Within r²SCAN+rVV10, the reaction As2(g) → As2* (adsorption of a growth species) on clean InP(001)-2×4 with mixed dimers (2.77 nm² cell) (remark: not checked against measurements; a bond of the slab itself opens) is found to have an E_ads (negative for exothermic adsorption) of -3.01 eV.

The reaction As4(g) → As4* (adsorption of a growth species) on clean Ge(001)-2×1 (2.56 nm² cell) was studied in RPBE//r²SCAN+rVV10 (remark: not checked against measurements), where its E_ads (negative for exothermic adsorption) equals -0.21 eV.

atomic C on the Al/Rh-terminated RhAl(110) surface (1.3 C atoms/nm², most stable site) was studied in r²SCAN+rVV10 on rescaled rev-vdW-DF2 geometries (remark: the same calculation in rev-vdW-DF2 missed its lab check on pure metals), where its Ead for CH4(g) → C(ad) + 2 H2(g) (Ead < 0 exothermic) equals 3.21 eV.

an adatom of carbon on the (100)-oriented iridium surface (C at its most stable site, 1.7 atoms/nm²) was studied in rev-vdW-DF2 (remark: this method missed its lab check on pure metals; the real surface reconstructs, unlike this one), where its Ead for CH4(g) → C(ad) + 2 H2(g) (Ead < 0 exothermic) equals 0.90 eV.

Within r²SCAN+rVV10 on rescaled rev-vdW-DF2 geometries, the Si adatom on the mixed Al/Ni-terminated NiAl(110) surface (Si at its most stable site, 1.4 atoms/nm²) (remark: the same calculation in rev-vdW-DF2 missed its lab check on pure metals) is found to have an adsorption energy (Si taken from solid Si, negative if exothermic) of 0.31 eV.

Within rev-vdW-DF2//r²SCAN+rVV10, the reaction GaCl(g) → GaCl* (adsorption of a growth species) on clean GaAs(001) with the c(4×4)β reconstruction (1.28 nm² surface cell) (remark: not checked against measurements; includes a rearrangement of the surface) is found to have an E_ads (negative for exothermic adsorption) of -0.70 eV.

Within rev-vdW-DF2 on r²SCAN+rVV10 geometries, one H2O molecule on free-standing monolayer 1H-MoS2 with one S vacancy in the upper face (remark: r2SCAN+rVV10 missed its lab check on the few such cases measured) is found to have an adsorption energy (in its physisorption well on the upper side, negative if bound) of -0.184 eV.

Within HSE06-D3//r²SCAN+rVV10, AlMe3 adsorbed on Si(100)-(2×1), with one Cl on each dimer atom (coverage 0.85 per nm², intact) (remark: not checked against measurements; at best metastable, as a reacted form is lower in r2SCAN+rVV10) is found to have an E_ads (vs. ½ Al2Me6) of 0.09 eV.

AlMe2Cl adsorbed on fluorinated monoclinic ZrO2(001), with 7.5 bridging F per nm² (intact molecule, surface coverage 0.93 nm^-2) was studied in RPBE-D3//r²SCAN+rVV10 (remark: not checked against measurements), where its E(adsorbate/surface) − E(surface) − ½E([AlMe2Cl]2) equals -0.97 eV.

Within HSE06-D3(BJ) on r²SCAN+rVV10 geometries, one H2 molecule on free-standing pristine monolayer InSe (remark: r2SCAN+rVV10 missed its lab check on the few such cases measured) is found to have a physisorption energy E_phys (negative if exothermic) of -0.068 eV and a ΔE (in-pore well, vs. free gas) of 0.48 eV.

Within RPBE-D3//r²SCAN+rVV10, AlMe3 adsorbed on hydroxylated MgO(111), with 13.1 bridging OH per nm² (intact molecule, surface coverage 1.09 nm^-2) (remark: not checked against measurements) is found to have an E_ads (vs. ½ Al2Me6) of -1.29 eV.

Within ωB97M-V//r²SCAN+rVV10, AlCl3 on the clean, siloxane-closed (0001) surface of α-quartz SiO2 (intact molecule, surface coverage 0.70 nm^-2) (remark: not checked against measurements) is found to have an E_ads (vs. ½ Al2Cl6) of -0.11 eV.

Within rev-vdW-DF2 on r²SCAN+rVV10 geometries, one HF molecule on free-standing monolayer 1H-WS2 with two S vacancies, one in each face and as close as they can be (remark: r2SCAN+rVV10 missed its lab check on the few such cases measured; the molecule can also react with the sheet) is found to have a physisorption energy E_phys (negative if exothermic) of -0.234 eV.

Within rev-vdW-DF2//r²SCAN+rVV10, AlMe2Cl adsorbed on GaN(0001), with H on three in four of the top Ga atoms (intact molecule, surface coverage 0.95 nm^-2) (remark: not checked against measurements; the slab has an unscreened polarization field; a bond of the surface opens) is found to have an E(adsorbate/surface) − E(surface) − ½E([AlMe2Cl]2) of -0.91 eV.

BH3 on β-Si3N4(0001) with surface coverages of 6.0 NH2/nm² and 6.0 NH/nm² (intact molecule, surface coverage 0.67 nm^-2) was studied in ωB97M-V//r²SCAN+rVV10 (remark: not checked against measurements), where its E_ads (vs. ½ B2H6) equals -0.73 eV.

Within RPBE on rescaled rev-vdW-DF2 geometries, an adatom of phosphorus on the (110)-oriented copper surface (P at its most stable site, 1.8 atoms/nm²) (remark: the same calculation in rev-vdW-DF2 missed its lab check on pure metals) is found to have a phosphorus adsorption energy ΔE_ads referenced to PH3(g) − 3/2 H2(g) (negative values are exothermic) of -0.81 eV.

atomic S on the Al-terminated θ-CuAl2(001) surface (S at its most stable site, 1.4 atoms/nm²) was studied in r²SCAN+rVV10 on rescaled rev-vdW-DF2 geometries (remark: the same calculation in rev-vdW-DF2 missed its lab check on pure metals), where its ΔE_S = E(S*) − E(*) − [E(H2S, gas) − E(H2, gas)] equals -2.41 eV.

one He atom on free-standing graphene with a 21.8° tilt boundary of pentagons and heptagons was studied in RPBE-D3(0) on r²SCAN+rVV10 geometries (remark: r2SCAN+rVV10 missed its lab check on the few such cases measured), where its physisorption energy E_phys (negative if exothermic) equals -0.026 eV.

The reaction InCl(g) → InCl* (adsorption of a growth species) on H-capped (2×2) GaP(001) (one H on each dimer, 1.18 nm² cell) was studied in rev-vdW-DF2//r²SCAN+rVV10 (remark: not checked against measurements), where its adsorption energy (negative if bound) equals -0.77 eV.

Within HSE06-D3(BJ) on r²SCAN+rVV10 geometries, one N2 molecule on free-standing monolayer h-BN with a triangular nine-atom hole (six B and three N) whose 9 rim atoms each carry one H (remark: r2SCAN+rVV10 missed its lab check on the few such cases measured) is found to have a physisorption energy E_phys (negative if exothermic) of -0.151 eV.

The reaction GaCH3(g) → GaCH3* (adsorption of a growth species) on clean AlAs(110) (1.36 nm² cell) was studied in r²SCAN+rVV10 (remark: not checked against measurements), where its E_ads (negative for exothermic adsorption) equals -1.95 eV.

an adatom of fluorine on the (100)-oriented palladium surface (F at its most stable site, 1.6 atoms/nm²) was studied in rev-vdW-DF2 (remark: this method missed its lab check on pure metals), where its adsorption energy (F taken from gaseous HF minus ½ H2, negative if exothermic) equals 0.21 eV.

Within rev-vdW-DF2, AlCl3 adsorbed on bare TiN(111), ending in Ti (coverage 1.08 per nm², intact) (remark: the same calculation in r2SCAN+rVV10 missed its lab check; at best metastable, as a reacted form is lower in r2SCAN+rVV10) is found to have an E_ads (vs. ½ Al2Cl6) of -2.27 eV.

Within ωB97M-V//r²SCAN+rVV10, the reaction GaH(g) → GaH* (adsorption of a growth species) on H-covered AlN(0001)-(2×2) surface with N adatoms (1.00 nm² surface cell) (remark: not checked against measurements; a bond of the slab itself opens) is found to have an E_ads (negative for exothermic adsorption) of -1.86 eV.

atomic N on the stepped Mo(321) surface (N at its most stable site, 1.8 atoms/nm²) was studied in rev-vdW-DF2 (remark: this method missed its lab check on pure metals), where its nitrogen adsorption energy ΔE_ads referenced to NH3(g) − 3/2 H2(g) (negative values are exothermic) equals -0.80 eV.

adsorbed BH3 on hydroxylated alpha-Al2O3(0001), 15.3 bridging OH/nm² (intact molecule, surface coverage 0.73 nm^-2) was studied in HSE06-D3//r²SCAN+rVV10 (remark: not checked against measurements), where its E_ads (vs. ½ B2H6) equals -0.65 eV.

The reaction GaCH3(g) → GaCH3* (adsorption of a growth species) on InN (0001) face covered with adsorbed hydrogen (0.75 ML H coverage, 1.30 nm² surface cell) was studied in rev-vdW-DF2//r²SCAN+rVV10 (remark: not checked against measurements), where its E_ads (negative for exothermic adsorption) equals -2.15 eV.

Within rev-vdW-DF2//r²SCAN+rVV10, AlMe2Cl adsorbed on amorphous HfO2 with 6.7 F per nm² (intact molecule, surface coverage 0.84 nm^-2) (remark: not checked against measurements; one small patch, and a learned potential made the glass; the surface is metastable, as it has a lower form) is found to have an E(adsorbate/surface) − E(surface) − ½E([AlMe2Cl]2) of -1.04 eV.

one molecule of O2 on freestanding holey graphene with one carbon hexagon removed and the 6 C atoms bordering the hole exchanged for O was studied in HSE06-D3(BJ) on r²SCAN+rVV10 geometries (remark: r2SCAN+rVV10 missed its lab check on the few such cases measured), where its adsorption energy (in its physisorption well on the way out, negative if bound) equals -0.096 eV, its adsorption energy (in its physisorption well on the way in, negative if bound) equals -0.075 eV and its ΔE (in-pore well, vs. free gas) equals -0.095 eV.

a single Kr atom on freestanding graphene with a pore formed by removing one C₆ ring and replacing the 6 edge atoms with N was studied in rev-vdW-DF2 on r²SCAN+rVV10 geometries (remark: r2SCAN+rVV10 missed its lab check on the few such cases measured), where its physisorption energy E_phys (negative if exothermic) equals -0.176 eV.

Within HSE06-D3//r²SCAN+rVV10, AlCl3 on hydroxyl-covered wurtzite ZnO(0001), bridging OH density 5.6 nm⁻² (intact molecule, surface coverage 0.92 nm^-2) (remark: not checked against measurements; partly dissociated, with a bond stretched by over 18%; the slab has an unscreened polarization field; at best metastable, as a reacted form is lower in r2SCAN+rVV10; a bond of the surface opens) is found to have an E_ads (vs. ½ Al2Cl6) of -3.45 eV.

Within r²SCAN+rVV10, AlMe3 adsorbed on a free monolayer of WSe2 (intact molecule, surface coverage 0.66 nm^-2) (remark: not checked against measurements) is found to have an E_ads (vs. ½ Al2Me6) of 0.02 eV.